DFT results

According to PBE+D3(BJ), ordered InSe0.5S0.5 (space group R3m, no. 160) has a B_0 of 28 GPa.

At the SevenNet-0+D3(BJ) (machine-learned potential) level, rock-salt potassium bromide (space group Fm-3m, no. 225) shows a B_0 of 16 GPa. In the lab, it shows a bulk modulus of 15.02 GPa (cubic).

According to MACE-MPA-0 (machine-learned potential), MgSc2Si2O8 (space group P-3c1, no. 165) has a B_0 of 96 GPa.

According to MACE-MPA-0 (machine-learned potential), HfVNi6 (space group P-6m2) has a B_0 of 191 GPa.

According to SevenNet-l3i5+D3(BJ) (machine-learned potential), 2H-silicon carbide (space group P6_3mc, no. 186) (started as wurtzite) has a B_0 of 223 GPa. In the lab, SiC (phase not stated) shows a bulk modulus of 210 GPa (polycrystal, 298 K).

At the SevenNet-l3i5 (machine-learned potential) level, Nb5TiN6 (space group P-3m1) shows a B_0 of 280 GPa.

At the r²SCAN level, rutile TiO2 (space group P42/mnm) shows a B_0 of 235 GPa. In experiments on TiO2 (P42/mnm), the bulk modulus is 215.5 GPa (rutile, adiabatic, ultrasonic).

According to r2SCAN+D3(BJ), Rb4GaVF12 (space group P-3m1, no. 164) has a B_0 of 22 GPa.

According to PET-OMat-S (machine-learned potential), NaYNi4Si2 (space group P-6m2, no. 187) has a B_0 of 62 GPa.

At the SevenNet-l3i5+D3(BJ) (machine-learned potential) level, ordered Ga0.5Al0.5As0.5Sb0.5 (space group R3m, no. 160) shows a B_0 of 63 GPa.

According to SevenNet-0 (machine-learned potential), In4N3F3 (space group C2) has a B_0 of 106 GPa.

According to MACE-MPA-0 (machine-learned potential), Hg2STe (space group R3m) (on the lattice of Cd2STe) has a B_0 of 43 GPa.

According to PET-OMat-S (machine-learned potential), YScCo2Ga10 (space group Pmmm) has a B_0 of 84 GPa.

According to PET-MAD-S 1.6 (machine-learned potential), ZrP2S6 (space group Fdd2, no. 43) has a B_0 of 11 GPa.

According to GGA-PBEsol, geversite (platinum diantimonide) has a B_0 of 122 GPa.

According to Stillinger-Weber (force field), ordered HgS0.8Se0.2 (space group Cm, no. 8) has a B_0 of 65 GPa.

At the PET-OMat-S (machine-learned potential) level, double perovskite Ba2LuNbO6 shows a B_0 of 139 GPa.

At the PET-OMat-S (machine-learned potential) level, ZrNbCN (space group P3m1, no. 156) shows a B_0 of 244 GPa.

At the GGA-PBEsol level, TiAl5 (space group P-3m1, no. 164) shows a B_0 of 90 GPa.

At the PET-OMAD-S (machine-learned potential) level, MgNa2SnSe4 (space group C2/m) shows a B_0 of 38 GPa.

According to GGA-PBE, bcc iron (space group Im-3m, no. 229) has a B_0 of 188 GPa. Measurements on it find a bulk modulus of 170 GPa (isothermal).

According to SevenNet-l3i5 (machine-learned potential), BiRuO3 (space group R3c, no. 161) has a B_0 of 138 GPa.

At the r2SCAN+rVV10 level, zinc-blende zirconium carbide shows a B_0 of 154 GPa. Measurements on ZrC (Fm-3m) find a bulk modulus of 226 GPa (initial value from lattice parameter compression, shock-based marker pressure scale, high-pressure X-ray diffraction).

At the PBE+D3(BJ) level, Mo4Se5Te3 (space group Pm) shows a B_0 of 51 GPa.

According to PET-MAD-S 1.6+D3(BJ) (machine-learned potential), ZrPtS4 (space group P2/m, no. 10) has a B_0 of 38 GPa.

At the CHGNet 0.3.0 (machine-learned potential) level, Ru (space group Fm-3m) shows a B_0 of 284 GPa. In the lab, Ru (P63/mmc) shows a bulk modulus of 320.8 GPa (298 K, isothermal).

According to rev-vdW-DF2, Ge2Au2Te5 (space group P-3m1, no. 164) has a B_0 of 62 GPa.

According to GFN1-xTB (tight binding), Ga4Al2PAs5 (space group P3m1, no. 156) has a B_0 of 61 GPa.

According to PET-OMat-S (machine-learned potential), Fe2CoMn2 (space group I4mm, no. 107) has a B_0 of 155 GPa.

At the r²SCAN level, body-centered cubic molybdenum shows a B_0 of 273 GPa. Experimentally, Mo (Im-3m) has a bulk modulus of 267 GPa (isothermal, pressure derivative fixed from ultrasonics, diamond anvil cell XRD).

At the PET-OMAD-S (machine-learned potential) level, TaV2WCN3 (space group P3m1) shows a B_0 of 321 GPa.

According to MACE-MPA-0 (machine-learned potential), TiOsAs (space group P31m, no. 157) has a B_0 of 208 GPa.